Within r2SCAN meta-GGA, glide on (11-22) with slip vector 1/3[-1-123] in Re (rhenium) (P63/mmc) (remark: not checked against measurements) is found to have a unstable stacking fault energy (relaxed only along the normal) of 2969 mJ/m², a fraction of the slip at the energy's maximum (relaxed only along the normal) of 0.69 and a greatest restoring stress (relaxed only along the normal) of 29.42 GPa.
Within PBEsol on r²SCAN geometries, slip by 1/2[11-1] on (112) in CuPd (Pm-3m) (remark: not checked against measurements) is found to have a unstable stacking fault energy (relaxed only along the normal) of 534 mJ/m² and a fault energy after the whole slip (relaxed only along the normal) of 204 mJ/m².
Within PBEsol on r²SCAN geometries, glide on (0001) with slip vector 1/3[1-100] in AlN (aluminium nitride) (P63mc) (glide-set plane, p-type with a carrier density of 2×10²⁰ cm^-3) (remark: not checked against measurements) is found to have a unstable stacking fault energy (relaxed only along the normal) of 2265 mJ/m² and a fault energy after the whole slip (relaxed only along the normal) of 192 mJ/m².
Slip by 1/2[1-11] on (110) in CoAl (Pm-3m) (under 3% tensile strain along the plane's normal, counting the work against that constant stress) was studied in LDA on r²SCAN geometries (remark: not checked against measurements), where its unstable stacking fault energy (also relaxed sideways) equals 1089 mJ/m².